Computed values

| Formula | System | Theory | Remark | Quadrupole coupling C_Q of ¹⁷O [MHz] |
|---|---|---|---|---|
| amorphous In-Ga-Zn oxide (In:Ga:Zn = 2:3:1) | O atom (bonded to 2 In and 1 Ga; 3.28 Å from the defect) at interstitial H (charge +1; as a hydroxyl; nearest metals Ga at 2.5 Å, In at 2.6 Å, Ga at 2.7 Å, In at 2.9 Å and Ga at 2.9 Å) | HSE06 on r2SCAN geometries | such values missed their lab check; a learned potential made the glass | 5.82 |